Computed values

Nb3Ru, (010) film, about 9 Å thick ({110} on the underlying cubic axes)
functional: DFT (PBEsol)
density of states within about 0.2 eV of the Fermi level: 0.856 states/eV per atom

two-layer pseudowollastonite (monocalcium silicate) (C2/c, no. 15), Nb_Si defect (site 1 of 2), sublattice concentration 1/6
functional: mTASK
remark: doubtful: differences from other cells or methods may come from unequal k-meshes, smearings or other settings
largest spin moment on one atom: 0.843 μB

HgS (Cmc21)
functional: N12-SX
calculated band gap: 0.5 eV
measured: HgS (phase not stated): band gap 2.0 eV (pigment vermilion)

AgCu2SnSe4 (I-42m, no. 121), V_Sn^{0} defect, periodic cell with 32 atoms
functional: BEEF-vdW
density of states within about 0.4 eV of the Fermi level: 0.640 states/eV per atom

Y4Ag2ZnAl(10-10) surface (R-3m, no. 166), 4.4 Å thick film
functional: rev-vdW-DF2
density of states within about 0.2 eV of the Fermi level: 1.087 states/eV per atom

PtAgCu2 (I4/mmm, no. 139), Ni_Cu defect, sublattice concentration 1/16
functional: vdW-DF2
remark: doubtful: it includes the strain energy of another functional's geometry
substitution energy: 0.4 eV

YAP (yttrium monoaluminate), Pb_Al defect, sublattice concentration 1/8
functional: AM05
net spin moment of the cell: 1 μB
largest spin moment on one atom: 0.268 μB

Ag2PdO2 (C2/m), neutral O vacancy, 35-atom cell, from the pure elements
functional: SevenNet-0 (machine-learned potential)
formation energy: 1.0 eV